According to RPBE//rev-vdW-DF2, SiH$_4$* on CH$_3$-precovered Si-terminated t-WSi$_2$(112) (4.8 CH$_3$ per nm²) (supercell area of 1.24 nm²) (remark: the same calculation in rev-vdW-DF2 missed its lab check on clean surfaces) has an adsorption energy ΔE$_{ads}$ (exothermic negative) of 0.16 eV and a change in adsorption energy relative to the clean surface (positive = weaker binding) of 0.05 eV.
According to ωB97M-V//r²SCAN+rVV10, SiH2(NHtBu)2 adsorbed on Si(110), with one H on each top Si atom (molecularly adsorbed at 0.60 per nm²) (remark: not checked against measurements) has an adsorbate binding energy E$_b$ (more negative = stronger binding) of -0.63 eV.
At the rev-vdW-DF2//r²SCAN+rVV10 level, EtOH adsorbed on Ge(110), with one H on each top Ge atom (molecularly adsorbed at 0.74 per nm²) (remark: not checked against measurements) shows an adsorbate binding energy E$_b$ (more negative = stronger binding) of -0.23 eV.
According to RPBE-D3//r²SCAN+rVV10, GaEt3 adsorbed on bare hexagonal La2O3(0001) (molecularly adsorbed at 0.83 per nm²) (remark: not checked against measurements) has an adsorbate binding energy E$_b$ (more negative = stronger binding) of -1.32 eV.
At the HSE06-D3//r²SCAN+rVV10 level, Mo(CO)6 on amorphous HfO2 (6.7 F per nm²) (coverage 0.84 per nm², intact) (remark: not checked against measurements; one small patch, and a learned potential made the glass; the surface is metastable, as it has a lower form) shows an adsorbate binding energy E$_b$ (more negative = stronger binding) of -1.00 eV.
According to RPBE//rev-vdW-DF2, RhH(PF$_3$)$_4$ adsorbed on CO-precovered Rh(111) with 5.7 CO per nm² (supercell area of 1.57 nm²) (remark: the same calculation in rev-vdW-DF2 missed its lab check on clean surfaces) has an adsorption energy ΔE$_{ads}$ (exothermic negative) of 2.22 eV.
At the vdW-DF2 level, Cp2Mg/W(110), bare surface (molecularly adsorbed at 0.88 per nm²) (remark: the same calculation in r2SCAN+rVV10 missed its lab check; partly dissociated, with a bond stretched by over 18%) shows an adsorbate binding energy E$_b$ (more negative = stronger binding) of -0.65 eV.
According to r²SCAN+rVV10//rev-vdW-DF2, N$_2$H$_4$ adsorbed on Ru(10$\bar{1}$5) precovered with 0.6 cymene per nm² (1.69 nm² cell, cymene: p-cymene) (remark: the same calculation in rev-vdW-DF2 missed its lab check on clean surfaces; the search may have missed a lower arrangement of the layer) has an adsorption energy ΔE$_{ads}$ (exothermic negative) of -2.05 eV.
According to r²SCAN+rVV10//rev-vdW-DF2, MoCl$_4$ adsorbed on the silicon-terminated (112) face of tetragonal MoSi$_2$ already carrying 16.9 silicon adatoms per square nanometer (supercell area of 1.24 nm²) (remark: the same calculation in rev-vdW-DF2 missed its lab check on clean surfaces; the surface itself rearranges; the layer rearranges into a lower form than its reference; the layer has a lower arrangement that the search missed) has an adsorption energy ΔE$_{ads}$ (exothermic negative) of -2.79 eV.
At the optB88-vdW//rev-vdW-DF2 level, N$_2$ on Mo(110) with preadsorbed ethylbenzene (1.7 molecules/nm²) (1.75 nm² cell, PhEt: ethylbenzene) (remark: the same calculation in rev-vdW-DF2 missed its lab check on clean surfaces; the search may have missed a lower arrangement of the layer) shows an adsorption energy ΔE$_{ads}$ (exothermic negative) of -1.53 eV.
At the RPBE//rev-vdW-DF2 level, SiH3Cl adsorbed on Ni/Si-terminated NiSi(111) precovered with 1.3 iPr-amd per nm² (1.54 nm² cell, iPr-amd: N,N'-diisopropylacetamidinate) (remark: the same calculation in rev-vdW-DF2 missed its lab check on clean surfaces; an adsorbed state may be short-lived) shows an adsorption energy ΔE$_{ads}$ (exothermic negative) of 0.15 eV.
According to RPBE-D3//r²SCAN+rVV10, clean In$_{0.5}$Ga$_{0.5}$As(110) with adsorbed Cl$_2$ (molecularly adsorbed at 0.69 per nm²) (remark: the same calculation in r2SCAN+rVV10 missed its lab check; the alloy is an ordered stand-in; at best metastable, as a reacted form is lower in r2SCAN+rVV10) has an adsorbate binding energy E$_b$ (more negative = stronger binding) of -0.68 eV.
According to rev-vdW-DF2//r²SCAN+rVV10, CF$_2$ on OH/H-terminated GaAs(110), one OH per top Ga and one H per top As (molecularly adsorbed at 0.74 per nm²) (remark: not checked against measurements; the surface is metastable, as it has a lower form; at best metastable, as a reacted form is lower in r2SCAN+rVV10; a bond of the surface opens) has an adsorbate binding energy E$_b$ (more negative = stronger binding) of -1.01 eV.
At the RPBE//rev-vdW-DF2 level, Al(N(CH$_3$)$_2$)F$_2$(ads) on RuAl(110) terminated by a mixed Al/Ru layer (remark: the same calculation in rev-vdW-DF2 missed its lab check) shows an adsorption energy ΔE$_{ads}$ (exothermic negative) of -1.09 eV and an E$_{form}$ (ref. Al(s), CH$_4$(g), NH$_3$(g), HF(g), H$_2$(g)) of -1.49 eV.
At the RPBE//rev-vdW-DF2 level, adsorbed AlH(CH$_3$)$_2$ on the Al-terminated (110) surface of Al$_3$Ti at a preadsorbed Al coverage of 17.1 atoms nm⁻² (supercell area of 1.4 nm²) (remark: the same calculation in rev-vdW-DF2 missed its lab check on clean surfaces) shows an adsorption energy ΔE$_{ads}$ (exothermic negative) of -0.65 eV.
At the rev-vdW-DF2 level, SiMe3(NMe2) adsorbed on bare IrO2(110) (coverage 0.83 per nm², intact) (remark: the same calculation in r2SCAN+rVV10 missed its lab check; distant slab atoms move, so it may depend on the cell's size; the thin slab distorts; at best metastable, as a reacted form is lower in r2SCAN+rVV10) shows an adsorbate binding energy E$_b$ (more negative = stronger binding) of -2.53 eV.
According to rev-vdW-DF2, the NO adsorbate on the Ir(111) slab with a pre-existing adlayer of 1.9 Cp rings/nm² (supercell area of 1.61 nm²) (remark: this method missed its lab check on clean surfaces; the layer has a lower arrangement that the search missed) has an adsorption energy ΔE$_{ads}$ (exothermic negative) of -2.30 eV.
At the rev-vdW-DF2//r²SCAN+rVV10 level, SiHCl$_3$/monolayer WS$_2$, freestanding (molecularly adsorbed at 0.72 per nm²) (remark: not checked against measurements) shows an adsorbate binding energy E$_b$ (more negative = stronger binding) of -0.36 eV.
According to rev-vdW-DF2//r²SCAN+rVV10, ZnEt2 adsorbed on fluorinated anatase TiO2(001), with 4.7 terminal F per nm² (molecularly adsorbed at 0.78 per nm²) (remark: not checked against measurements; the real surface's reconstruction is left out) has an adsorbate binding energy E$_b$ (more negative = stronger binding) of -0.41 eV.
According to rev-vdW-DF2//r²SCAN+rVV10, SiMe3Cl adsorbed on AlN(0001), with three F for every four top Al atoms (coverage 1.00 per nm², intact) (remark: not checked against measurements; the slab has an unscreened polarization field; at best metastable, as a reacted form is lower in r2SCAN+rVV10; a bond of the surface opens) has an adsorbate binding energy E$_b$ (more negative = stronger binding) of -1.37 eV.
At the r²SCAN+rVV10//rev-vdW-DF2 level, adsorbed Al(C$_2$H$_5$)$_3$ on the Al-terminated (110) surface of Al$_3$Ta at a preadsorbed Al coverage of 17.2 atoms nm⁻² (supercell area of 1.4 nm²) (remark: the same calculation in rev-vdW-DF2 missed its lab check on clean surfaces) shows an adsorption energy ΔE$_{ads}$ (exothermic negative) of -0.94 eV.
At the ωB97M-V//r²SCAN+rVV10 level, XeF$_2$ on fluorinated r-SnO$_2$(110) with terminal and bridging F densities of 4.7 and 4.7 nm⁻² (molecularly adsorbed at 0.78 per nm²) (remark: not checked against measurements; depends on the slab's thickness) shows an adsorbate binding energy E$_b$ (more negative = stronger binding) of -0.51 eV.
According to ωB97M-V//r²SCAN+rVV10, MoCl5 adsorbed on hydroxylated bixbyite Y2O3(111), with 3.1 bridging OH per nm² (coverage 0.52 per nm², intact) (remark: not checked against measurements; at best metastable, as a reacted form is lower in r2SCAN+rVV10; a bond of the surface opens) has an adsorbate binding energy E$_b$ (more negative = stronger binding) of -4.14 eV.
According to optB88-vdW//rev-vdW-DF2, SiH3CH3 adsorbed on Si-terminated TaSi2(10-12) precovered with 7.9 CH3O per nm² (1.53 nm² cell) (remark: the same calculation in rev-vdW-DF2 missed its lab check on clean surfaces; the surface itself rearranges; the layer rearranges into a lower form than its reference; an adsorbed state may be short-lived; it may split as it lands; the layer has a lower arrangement that the search missed; the search may have missed a lower arrangement of the layer; may include a further rebuilding of the surface) has an adsorption energy ΔE$_{ads}$ (exothermic negative) of -0.36 eV.
According to r²SCAN+rVV10 in VASP, MoO2Cl2 adsorbed on hydroxylated monoclinic ZrO2(-111), with 2.3 terminal OH, 2.3 bridging OH and 2.3 H2O per nm² (coverage 0.75 per nm², intact) (remark: not checked against measurements; a bond of the surface opens) has an adsorbate binding energy E$_b$ (more negative = stronger binding) of -2.31 eV.
At the r²SCAN+rVV10 level, SiMe2(NMe2)2 adsorbed on bare wurtzite ZnO(10-10) (coverage 0.75 per nm², intact) (remark: not checked against measurements) shows an adsorbate binding energy E$_b$ (more negative = stronger binding) of -2.15 eV.
At the r²SCAN+rVV10//rev-vdW-DF2 level, CH$_3$F on the mixed hafnium/nitrogen-terminated HfN (100) surface (remark: the same calculation in rev-vdW-DF2 missed its lab check) shows an adsorption energy ΔE$_{ads}$ (exothermic negative) of -0.61 eV and an E$_f$ [CH$_4$(g)/HF(g)/H$_2$(g) reference] of 0.59 eV.
At the rev-vdW-DF2//r²SCAN+rVV10 level, MoO$_2$Cl$_2$ adsorbed on bare tetragonal SrTiO$_3$(001) with TiO$_2$ termination (molecularly adsorbed at 0.83 per nm²) (remark: not checked against measurements; the real surface's reconstruction is left out; at best metastable, as a reacted form is lower in r2SCAN+rVV10) shows an adsorbate binding energy E$_b$ (more negative = stronger binding) of -2.29 eV.
At the optB88-vdW//rev-vdW-DF2 level, C$_6$H$_6$(ads) on Pt(111) (remark: the same calculation in rev-vdW-DF2 missed its lab check) shows an adsorption energy ΔE$_{ads}$ (exothermic negative) of -1.83 eV and a formation energy w.r.t. CH$_4$(g) + H$_2$(g) of 4.45 eV.
According to r²SCAN+rVV10//rev-vdW-DF2, CH$_3$CH$_2$CH$_2$CH$_3$ on the mixed cobalt/silicon-terminated CoSi$_2$ (110) surface (remark: the same calculation in rev-vdW-DF2 missed its lab check) has an adsorption energy ΔE$_{ads}$ (exothermic negative) of -0.51 eV and a formation energy w.r.t. CH$_4$(g) + H$_2$(g) of 1.70 eV.
At the r²SCAN+rVV10 level, SiMe3Cl adsorbed on bare GaSb(110) (coverage 0.63 per nm², intact) (remark: this method missed its lab check) shows an adsorbate binding energy E$_b$ (more negative = stronger binding) of -0.56 eV.
At the RPBE//rev-vdW-DF2 level, Al(CH$_3$CH(CH$_2$)CH$_3$)3 on Al-terminated NiAl(100) (remark: the same calculation in rev-vdW-DF2 missed its lab check; some starts fell apart, so it may be short-lived) shows an adsorption energy ΔE$_{ads}$ (exothermic negative) of 0.15 eV and a ΔE$_f$ (vs. Al(s), CH$_4$(g), H$_2$(g)) of 9.80 eV.